Q: What does DFT (LDA) give for indium substituting for cadmium (In$_\text{Cd}$) (site 1 of 2) in Zn$_{2}$Cd$_{2}$Se$_{3}$Te (R3m, #160) (1 out of 8) (remark: doubtful: it includes the strain energy of another functional's geometry)?
A: The substitution energy is 0.70 eV.

Q: What does DFT (r2SCAN) give for Zn substituting for Ga (next to 6 Ga, 1 Ni and 6 Pd) in Pd3NiGa4 (R3) (6.25% Zn)?
A: The unit-cell edge length a is 6.884 Å, the c is 8.272 Å, the average of the 13 shortest interatomic distances from the doping site is 2.766 Å and the atomic volume change ΔΩ/Ω$_{0}$ is -0.155 %.

Task: estimate the DFT (PBEsol) result for the (101) surface of MnAu4Ag (P4/mmm) (6.3 Å film) (remark: not the ground state).
Answer: calculated bandgap 0.00 eV

Q: What does hybrid DFT (HSE06) give for the (101) surface of Ti2Cr (I4/mmm) (5.8 Å film)?
A: The calculated bandgap is 0.00 eV.